{"compound": "α-quartz SiO2(0001) at an F density of 9.7 per nm²", "system": "etch step (*O)SiF3 + Cl2(g) → *OCl + SiClF3(g) (Cl2 breaking the last Si-O back bond; once the site has reacted with 1 HF), periodic surface cell, 1.44 nm² in area", "method": "transition-state theory on rev-vdW-DF2//r2SCAN+rVV10", "remark": "r2SCAN+rVV10 missed its lab check on barriers; a lower path may exist", "log10 of the rate of crossing the barrier in s⁻¹ (from the gas at 1 Torr, per free site, 25 °C)": -38.5, "log10 of the rate of crossing the barrier in s⁻¹ (from the gas at 1 Torr, per free site, 250 °C)": -21.1, "log10 of the rate of crossing the barrier in s⁻¹ (from the gas at 1 Torr, per free site, 600 °C)": -11.7, "log10 of the rate constant of crossing the barrier in s⁻¹ (from the adsorbed state, 25 °C)": -31.5, "log10 of the rate constant of crossing the barrier in s⁻¹ (from the adsorbed state, 250 °C)": -13.2}
{"compound": "amorphous Al2O3 with 7.2×10¹⁴ F atoms/cm²", "system": "ligand transfer F* + GeCl4 → Cl* + GeFCl3, which hands Cl to a top Al atom (originally bonded to 2 O and 2 F), periodic surface cell, 1.11 nm² in area", "method": "transition-state theory on ωB97M-V//r2SCAN+rVV10", "remark": "r2SCAN+rVV10 missed its lab check on barriers; a lower path may exist; one patch of a glass that a learned potential made; the surface is metastable, as it has a lower form", "log10 of the rate of crossing the barrier in s⁻¹ (from the gas at 1 Torr, per free site, 150 °C)": -3.4, "log10 of the rate of crossing the barrier in s⁻¹ (from the gas at 1 Torr, per free site, 250 °C)": -2.7, "log10 of the rate of crossing the barrier in s⁻¹ (from the gas at 1 Torr, per free site, 350 °C)": -2.1, "log10 of the rate constant of crossing the barrier in s⁻¹ (from the adsorbed state, 150 °C)": 0.9, "log10 of the rate constant of crossing the barrier in s⁻¹ (from the adsorbed state, 250 °C)": 3.0, "log10 of the rate constant of crossing the barrier in s⁻¹ (from the adsorbed state, 350 °C)": 4.3}
{"compound": "F/NH-terminated β-Si3N4(0001) (6.0 F/nm², 6.0 NH/nm²)", "system": "etch step (*N)2SiF2 + CF4(g) → (*N)SiF3 + *N(CF3) (CF4 breaking the Si-N back bond; once the site has reacted with 1 HF; the site also has a dative bond to *NH2), simulation box with 1.50 nm² in-plane area", "method": "transition-state theory on RPBE//r2SCAN+rVV10", "remark": "r2SCAN+rVV10 missed its lab check on barriers", "log10 of the rate of crossing the barrier in s⁻¹ (from the gas at 1 Torr, per free site, 25 °C)": -63.7, "log10 of the rate of crossing the barrier in s⁻¹ (from the gas at 1 Torr, per free site, 250 °C)": -35.8, "log10 of the rate of crossing the barrier in s⁻¹ (from the gas at 1 Torr, per free site, 600 °C)": -20.7}
{"compound": "Cl-terminated Ge(001)-(2×1) except at the reaction site", "system": "reaction GeCl4(g) → GeCl3* + Cl* (dissociative adsorption) at the two atoms of one dimer (bare Ge and bare Ge), slab model with a 2.56 nm² lateral cell", "method": "transition-state theory on HSE06-D3(BJ)//r2SCAN+rVV10", "remark": "r2SCAN+rVV10 missed its lab check on barriers", "log10 of the rate of crossing the barrier in s⁻¹ (from the gas at 1 Torr, per free site, 300 °C)": 2.7, "log10 of the rate of crossing the barrier in s⁻¹ (from the gas at 1 Torr, per free site, 400 °C)": 2.5, "log10 of the rate of crossing the barrier in s⁻¹ (from the gas at 1 Torr, per free site, 500 °C)": 2.4, "log10 of the rate constant of crossing the barrier in s⁻¹ (from the adsorbed state, 300 °C)": 7.3, "log10 of the rate constant of crossing the barrier in s⁻¹ (from the adsorbed state, 400 °C)": 8.1, "log10 of the rate constant of crossing the barrier in s⁻¹ (from the adsorbed state, 500 °C)": 8.6}
{"compound": "clean (2×2)-reconstructed GaAs(111)A surface", "system": "reaction PH3(g) → PH2* + H* (dissociative adsorption; PH2 goes to the Ga atom and H to the As atom) at two bonded surface atoms (bare Ga and bare As), slab model with a 1.66 nm² lateral cell", "method": "transition-state theory on rev-vdW-DF2//r2SCAN+rVV10", "remark": "r2SCAN+rVV10 missed its lab check on barriers", "log10 of the rate of crossing the barrier in s⁻¹ (from the gas at 1 Torr, per free site, 400 °C)": -3.5, "log10 of the rate of crossing the barrier in s⁻¹ (from the gas at 1 Torr, per free site, 550 °C)": -2.4, "log10 of the rate of crossing the barrier in s⁻¹ (from the gas at 1 Torr, per free site, 700 °C)": -1.6, "log10 of the rate constant of crossing the barrier in s⁻¹ (from the adsorbed state, 400 °C)": 3.7, "log10 of the rate constant of crossing the barrier in s⁻¹ (from the adsorbed state, 550 °C)": 5.2, "log10 of the rate constant of crossing the barrier in s⁻¹ (from the adsorbed state, 700 °C)": 6.3}
{"compound": "otherwise H-covered Ge(001)-2×1", "system": "reaction SiH3Cl(g) → SiH2Cl* + H* (dissociative adsorption; SiH2Cl goes to the Ge atom and H to the Sn atom) at the two atoms of one dimer (bare Ge and bare Sn), 2.56 nm² cell", "method": "transition-state theory on rev-vdW-DF2//r2SCAN+rVV10", "remark": "r2SCAN+rVV10 missed its lab check on barriers", "log10 of the rate of crossing the barrier in s⁻¹ (from the gas at 1 Torr, per free site, 300 °C)": -3.5, "log10 of the rate of crossing the barrier in s⁻¹ (from the gas at 1 Torr, per free site, 400 °C)": -2.7, "log10 of the rate of crossing the barrier in s⁻¹ (from the gas at 1 Torr, per free site, 500 °C)": -2.1, "log10 of the rate constant of crossing the barrier in s⁻¹ (from the adsorbed state, 300 °C)": 3.5, "log10 of the rate constant of crossing the barrier in s⁻¹ (from the adsorbed state, 400 °C)": 4.7, "log10 of the rate constant of crossing the barrier in s⁻¹ (from the adsorbed state, 500 °C)": 5.6}
{"compound": "AlN (000-1) surface, H-covered", "system": "reaction Zn(C2H5)2(g) + H* → ZnC2H5* + C2H6(g) (exchange with a surface group; the molecule's C atom bonds to the surface group's H atom, and the rest of the molecule stays on the surface) at a surface N atom, H atop 3 of 4 outermost atoms, 1.00 nm² lateral cell", "method": "transition-state theory on rev-vdW-DF2//r2SCAN+rVV10", "remark": "not checked against measurements", "log10 of the rate of crossing the barrier in s⁻¹ (from the gas at 1 Torr, per free site, 1100 °C)": 1.2, "log10 of the rate of crossing the barrier in s⁻¹ (from the gas at 1 Torr, per free site, 1350 °C)": 1.3, "log10 of the rate of crossing the barrier in s⁻¹ (from the gas at 1 Torr, per free site, 1600 °C)": 1.4, "log10 of the rate constant of crossing the barrier in s⁻¹ (from the adsorbed state, 1100 °C)": 9.6, "log10 of the rate constant of crossing the barrier in s⁻¹ (from the adsorbed state, 1350 °C)": 10.1, "log10 of the rate constant of crossing the barrier in s⁻¹ (from the adsorbed state, 1600 °C)": 10.5}
{"compound": "Si0.5Ge0.5(100)-(2×1), with one Cl on each dimer atom", "system": "etch step (*Si)2SiCl2 + HCl(g) → (*Si)SiCl3 + *SiH (HCl breaking the Si-Si back bond; once the site has reacted with 1 HCl), at the Si that starts bonded to Cl at 2.06, Cl at 2.07, Si at 2.36 and Si at 2.38 Å, whose 2.38 Å bond breaks, 1.22 nm² cell", "method": "transition-state theory on r2SCAN+rVV10", "remark": "this method missed its lab check on barriers; includes the strain of a crowded layer; one random arrangement of the alloy; other bonds change too", "log10 of the rate of crossing the barrier in s⁻¹ (from the gas at 1 Torr, per free site, 25 °C)": -22.4, "log10 of the rate of crossing the barrier in s⁻¹ (from the gas at 1 Torr, per free site, 250 °C)": -11.8, "log10 of the rate of crossing the barrier in s⁻¹ (from the gas at 1 Torr, per free site, 600 °C)": -6.0, "log10 of the rate constant of crossing the barrier in s⁻¹ (from the adsorbed state, 25 °C)": -17.0, "log10 of the rate constant of crossing the barrier in s⁻¹ (from the adsorbed state, 250 °C)": -5.4}